At the r2SCAN level, CaCoRuSi2 (space group I-4m2) shows a mean atomic volume of 16 Å³/atom.

According to r²SCAN+rVV10, the antiperovskite Sr3SnO (110) surface (space group Pm-3m) has a surface formation energy of 0.8 J/m².

At the r2SCAN level, ZnAlPS (space group Pmc2_1) shows an E_form of -0.9 eV per atom.

According to r2SCAN, Mo2Al3B2 (space group Cmmm) has a magnetization M of 0.0 μ_B/atom.

According to r2SCAN, the Y3Zr2Sn2Sb (100) surface (space group Cmcm) has an adsorption energy of intact CH4 (r²SCAN) of -0.23 eV.

According to the study of adsorption in HSE06 (starting from r²SCAN+rVV10's structures), the Ag2CdSnSe2S2 (010) surface (space group Pc) has an O adsorption energy (HSE06) of 2.51 eV, a S adsorption energy (HSE06) of 0.94 eV and a ΔΔE_ads(O − S) from HSE06 hybrid DFT of 1.57 eV.

According to r2SCAN, Co20B7 (space group I4) has an E_form of -0.1 eV per atom.

At the r2SCAN level, BeSiN2 (space group Pna2_1) shows a stabilisation energy of the self-trapped hole relative to the delocalised hole of 0.57 eV and a depth of the hole polaron level of 1.88 eV.

According to r2SCAN, PrCoGe (space group P4/nmm) has an E_form of -0.6 eV per atom.

At the RPBE level, the NiPt (112) surface (space group I4_1/amd) (slab: large) shows an energy of oxygen adsorption with the revised Perdew–Burke–Ernzerhof (RPBE) functional of 0.89 eV.

At the r²SCAN+rVV10 level, defect stannite CdIn2Te4 shows a shear modulus μ of 15 GPa and a modulus of elasticity in tension of 38 GPa.

According to r2SCAN, the Ge2Si (101) surface (space group P-42m) (remark: may be polar) has a surface formation energy of 1.4 J/m².

According to r2SCAN, Sc2Pt11Bi4 (space group Amm2) has a theoretical density of 14.71 g/cm3, a decomposition energy (negative if stable) of 33 meV per atom, an atomisation energy per atom of 5.32 eV per atom and a D(EF) of 0.39 per eV per atom.

At the r²SCAN+rVV10 level, Al4BiSb3 (space group P-43m) shows a K0 of 55 GPa.

According to r²SCAN+U, LiMg14Ni4TcO20 (space group P2/m) has a K0 of 173 GPa.

According to r²SCAN+rVV10, Ba2CuP (space group P6_3/mmc) has a K0 of 15 GPa.

At the r²SCAN+rVV10 level, CsHf12RhZn3Bi4 (space group Amm2) shows a mean atomic volume of 24 Å³/atom.

According to r²SCAN+rVV10, BaSrTa2O4N2 (space group Pmma) has an E_form of -2.7 eV per atom.

At the DD-RSH-CAM with spin-orbit coupling level, AgInSi2O6 (space group C2/c) shows a calculated bandgap difference (lowest direct − fundamental, DD-RSH-CAM) of 0.09 eV.

According to r2SCAN, BaV4C4 (space group P-42m) has a magnetization M of 0.0 μ_B/atom.

According to r2SCAN, K8Sr8BiV7O32 (space group P1) has a decomposition energy (negative if stable) of 27 meV per atom.

According to r2SCAN, CsNi2B2 (space group Pmm2) has an E_form of 0.1 eV per atom.

At the r2SCAN level, Mg14Rh6IrCu21 (space group P-1) shows an E_form of -0.2 eV per atom.

According to r²SCAN+rVV10, the NaIn2SbN4 (230) surface (space group Pmn2_1) has a surface formation energy of 1.4 J/m².